Calculated properties

Task: estimate the r2SCAN + a Boltzmann size-effect model result for hexagonal dipalladium silicide (monocrystalline with (0001) top facet, current flow along [11-20], zero surface specularity) (remark: not checked against measurements; its bulk resistivity comes from a calculation that missed its lab check; the phonons aren't converged).
Answer: square-wire resistivity at 295 K (5 nm wide) 71.3 μΩ cm, square-wire resistivity at 295 K (10 nm wide) 47.6 μΩ cm and square-wire resistivity at 295 K (20 nm wide) 35.6 μΩ cm

Q: What does r2SCAN + a Boltzmann size-effect model give for Pt2Mo-type VNi2 [Immm] (monocrystalline with (001) top facet, current flow along [100], zero surface specularity) (remark: not checked against measurements; its bulk resistivity comes from a calculation that missed its lab check)?
A: The square-wire resistivity at 295 K (5 nm wide) is 15.7 μΩ cm, the square-wire resistivity at 295 K (10 nm wide) is 12.3 μΩ cm and the square-wire resistivity at 295 K (20 nm wide) is 10.7 μΩ cm.

Q: What does PBEsol + a Boltzmann size-effect model give for MnP-type NiSi [Pnma] (averaged over orientations, single crystal with fully diffuse surfaces) (remark: not checked against measurements; its bulk resistivity comes from a calculation that missed its lab check)?
A: The square-wire resistivity at 295 K (5 nm wide) is 34.1 μΩ cm, the square-wire resistivity at 295 K (10 nm wide) is 21.3 μΩ cm, the square-wire resistivity at 295 K (20 nm wide) is 14.8 μΩ cm and the square-wire resistivity at 295 K (50 nm wide) is 10.9 μΩ cm.

Q: What does r2SCAN + a Boltzmann size-effect model give for β′-AuZn (grain-boundary-free, perfectly rough surfaces (p = 0), orientationally averaged) (remark: not checked against measurements; its bulk resistivity comes from a calculation that missed its lab check; the phonons aren't converged; the lattice has imaginary phonons at 295 K in one or more functionals)?
A: The square-wire resistivity at 295 K (5 nm wide) is 27.0 μΩ cm, the square-wire resistivity at 295 K (10 nm wide) is 18.7 μΩ cm, the square-wire resistivity at 295 K (20 nm wide) is 14.5 μΩ cm and the square-wire resistivity at 295 K (50 nm wide) is 12.0 μΩ cm.